Crystal	Symmetry	System	Functional	Remark	Calculated minimum vertical band gap [eV]	measured
TlSe-type InGaSe2	I4/mcm	-	mBJ	-	0.287	-
wurtzite BeO	P63mc	+1% biaxial strain in the (0001) plane	GW (G₀W₀@PBEsol)	-	10.13	unstrained BeO (wurtzite, P63mc): band gap 10.59 eV
InGaAlAs3	Cm	in the InGaAlP3 lattice	DFT-PBE	-	1.261	-
PtS2	P-3m1	-	DFT-r2SCAN	doubtful: the gap is so narrow that the bands may be crossed or inverted	0.953	-
BaSrHf2O6	P4/mmm	in the BaSrTi2O6 lattice	DFT-HSE06	-	5.532	-
Na2CdSe2	Ibam	in the Na2ZnSe2 lattice	DFT-PBEsol	-	1.448	-
Ru4GeSi3	R3	-	B3LYP	doubtful: the step to a band edge, which was taken from another method's bands, may not hold here	1.190	-
SnGeSi2O8	Cmm2	-	HSEsol	-	3.951	-
GaAl4P2Sb3	R3m	-	DFT (LDA)	-	0.329	-
WMo3S6Se2	Cm	under an applied pressure of 6 GPa	r2SCAN+D3(BJ)	-	1.510	-
Zn2SSe	P3m1	(0001) plane strained biaxially by -3.6%	DFT-r2SCAN	-	1.863	-
SnSi5C6	Cm	-	HSE06@PBE	-	2.094	-